Calculated properties

With ωB97M-V/SMD//B3LYP-D4, we obtain for the second transition state for W–O bond cleavage by aqueous F⁻ in the WO3 cluster model WO2(OH)-OWO2OH (no further explicit waters, etchant at 1 mol/L, a path on which the metal first binds the new group; at this point: W-O breaks and H transfer) a WBI(W–O_leaving) of 0.11, a q_IAO(central W) of 2.12 e and a q_IAO(leaving O) of -0.77 e. Calculations on the second intermediate in the cleavage of the W–O bond of the WO3 cluster model WO2(OH)-OWO2OH by HF2⁻ in aqueous solution (1 further explicit water, etchant at 1 mol/L, a path on which the metal first binds the new group; at this point: with the bond whole and a new group other than water on the metal) with ωB97M-V/SMD//B3LYP-D4 yield a WBI(W–O_leaving) of 0.67, a q_IAO(central W) of 2.12 e and a q_IAO(leaving O) of -0.82 e.